When the reaction Si-O + HF → Si-F + H-O of one molecule with one Si-O bond in glassy Si2N2O (site selected as typical, Si–O distance 1.64 Å, first shell of 1 O and 3 N for the attacked Si and 2 Si for the leaving O, Si–O–Si = 114°) is calculated with rev-vdW-DF2 on r2SCAN+rVV10 geometries (remark: not checked against measurements; a learned potential made the glass), the E(pre-reaction complex) − E(empty glass) − E(free molecule) is 0.02 eV. When a pseudomorphic V overlayer on clean MgO(100) is calculated with rev-vdW-DF2 (remark: the same calculation in r2SCAN+rVV10 missed its lab check on wetting), the incremental formation energy per atom of layer 1 vs. unstrained bulk metal (negative values indicate wetting) is 2.38 eV and the surface energy change Δγ at 1 ML, with the film metal referenced to its bulk is 4.32 J m⁻². When the decomposition Al(CH3)BrCl* → Al(CH3)Cl* + Br* over Al-terminated γ-TiAl(110) is calculated with harmonic transition-state theory on RPBE//rev-vdW-DF2, the 200 °C forward rate constant, log10(k/s⁻¹) is 11.0, the 300 °C forward rate constant, log10(k/s⁻¹) is 11.3, the 400 °C forward rate constant, log10(k/s⁻¹) is 11.4, the log10 of the backward rate constant in site⁻¹ s⁻¹ at 300 °C and unit coverages is 11.4 and the log10 of the reaction probability per incident gas molecule at 300 °C is 0.0. We ran r²SCAN on Ta (Im-3m) (under uniaxial compression along [111], all other stress components relaxed) and found that its Young's modulus E in the linear elastic regime is 196 GPa. When monoclinic Hf0.5Zr0.5O2, space group P21/c (Hf16Zr16O64 SQS supercell, one configuration, matched to the polar phase's (111) plane at 0% biaxial strain, own lowest-energy orientation) is calculated with r2SCAN+rVV10 (remark: the monoclinic phase is strongly distorted), the Bader charge of Hf (average) is 2.73 e, the Bader charge of Zr (average) is 2.69 e and the Bader charge of O (average) is -1.36 e. When N on O's site in amorphous InGaZnO4 of low density (5.24 g/cm³) (at an O site originally bonded to Ga at 1.82 Å, Zn at 1.90 Å, In at 2.11 Å) is calculated with HISS (remark: a learned potential made the glass; not checked against measurements, and a related check on crystals missed; one site in one model; includes a lasting rearrangement of the glass), the transition level (+/-) below E_c is 1.61 eV and the transition level (+/-) above E_v is 1.94 eV. When a Br atom (bonded to 3 Cu of the surface; one of 2 alike) of reacted GeBr4 (split into Br2Ge (on Cu) and 2 × Br (on Cu)) on clean Cu(111) surface (surface coverage 1.14 nm⁻²) is calculated with RPBE ΔSCF on r2SCAN+rVV10 geometries (remark: its lab check passed, but had no case like this; other products may be lower), the binding energy E_b of the bromine 3d5/2 level with respect to the Fermi energy after calibration to one experimental line is 68.79 eV. We ran HSE on the O_i defect in 2H-WS2 (P63/mmc) (Δμ_i = 0 for all elements, relative to the elemental phases) (remark: a lower state may be missing; not checked against measurements) and found that its formation energy with the Fermi level at midgap is 0.26 eV, its preferred defect charge q with the electron chemical potential at mid-gap is 0.00 e and its formation energy (charge 0, Fermi level at VBM) is 0.26 eV. We ran DD-PBE0 on an interstitial O2 molecule in amorphous In-Zn oxide (In:Zn = 2:1) (mean over sites beside voids, Fermi level at the conduction band minimum, against O2 gas) (remark: a learned potential made the glass; not checked against measurements, and a related check on crystals missed; without dispersion) and found that its formation energy of the defect in the 0 charge state is 1.35 eV, its formation energy of the defect in the -1 charge state is 0.45 eV and its formation energy of the defect in the -2 charge state is -0.10 eV. When a Ga atom (neighbours O at 1.87, 1.89 and 1.89 Å; nearest metal Zn at 3.07 Å; 1.91 Å from the defect) with the most spin in its sphere at an O vacancy holding one H (charge 0; as H on metal; the missing O was bonded to 2 Ga and 1 Zn; nearest metals Ga at 1.9 Å, Ga at 1.9 Å, Zn at 2.0 Å, Ga at 3.6 Å and Ga at 3.6 Å) in amorphous Ga-Zn-O with Ga:Zn = 1:1 is calculated with HSE06 on r2SCAN geometries (remark: not checked against measurements; a learned potential made the glass; it may ionize in a larger cell; this method's Ga and In couplings were 30 to 70% too small in two measured radicals; the isotropic part lacks core polarization; this form is never the stable one in HSE06), the ⁶⁹Ga isotropic HFC constant is 3635 MHz, the smallest-magnitude principal value of the ⁶⁹Ga hyperfine tensor is 3564 MHz, the ⁶⁹Ga hyperfine principal value (intermediate in magnitude) is 3565 MHz and the principal ⁶⁹Ga HFCC (largest in magnitude) is 3778 MHz. We ran transition-state theory on r2SCAN-D4//PBE0-D3(BJ) on the gas-phase reaction BiCl3 + H2O → BiCl2(OH) + HCl (remark: not checked against measurements; the saddle lies below the separated products; the barrier from the reactants' complex may be much higher) and found that its log10 of the pseudo-first-order rate constant in s⁻¹ at 100 Pa of co-reactant and 200 °C is 0.1, its log10 of the pseudo-first-order rate constant in s⁻¹ at 100 Pa of co-reactant and 300 °C is 0.6 and its log10 of the pseudo-first-order rate constant in s⁻¹ at 100 Pa of co-reactant and 400 °C is 1.0. We ran ωB97X-D3(BJ) on gaseous TiHF2⁻ (triplet, anion of: difluorohydridotitanium) and found that its zero-point vibrational energy is 0.202 eV. We ran rev-vdW-DF2 on the dissociation of adsorbed BBB into adsorbed B2 and B on the Ni/Si-terminated NiSi(111) surface (remark: the saddle has no imaginary mode on a rigid slab; the barrier may be too low, as DFT didn't follow the whole path) and found that its d(B–B) at the saddle point for the bond being cleaved is 2.44 Å, its transition-state net Bader charge of the adsorbate is -3.20 e and its ΔE_ZPE‡ for the forward reaction is -0.03 eV. When H interstitial in a stack of monoclinic HfO2(010) between two W(110) electrodes (in monoclinic HfO2, 10.2 Å from the outermost electrode plane at interface 2, 9.4×10¹³ cm⁻²) is calculated with r²SCAN (remark: one site in one model; only one void was searched; not checked against measurements), the formation energy with E_F at the electrode Fermi level, relative to H2 molecules is 1.41 eV. We ran rev-vdW-DF2//r2SCAN+rVV10 on the reaction Hf(acac)* + F* + Hacac(g) → Hf(acac)2* + HF(g) at the added Hf atom (originally bonded to 6 F) on HfF4(100) surface with one added formula unit of HfF4 (1.52 nm² slab cell) (remark: not checked against measurements) and found that its ΔE of ligand uptake is -0.39 eV. When the gas-phase dissociative ionization e⁻ + Cu(acac)(PF3) → Cu(PF3)⁺ + acac + 2 e⁻ (acac: acetylacetonato) is calculated with ωB97M-V//ωB97X-D3(BJ) (remark: not checked against measurements), the reaction threshold energy from thermochemistry at 0 K is 10.83 eV.